Computed values

According to r²SCAN and r²SCAN+rVV10, the yttrium osmium bromide Y4OsBr4 (C2/c, monoclinic) has an electronic permittivity of 7.67, an ionic permittivity of 5.68, a refractive index of 2.77, a birefringence of 0.528, a reflectance below the gap of 0.220 and an electronic polarisability of 42.0 Å³ per formula unit.